Simulation summary

Within rev-vdW-DF2, the reaction Si2H6* + F* → SiH3SiH2* + HF* on Mo(110) precovered with 7.1 F per nm² (1.12 nm² cell) (remark: the barrier may be far too high, as the path may not begin at the reactant's lowest pose; the layer rearranges into a higher form than its reference, and a lower one may exist) is found to have an absolute value of the transition-state imaginary frequency, frozen slab of 757 cm^-1 and a zero-point energy contribution to the forward activation barrier of -0.05 eV.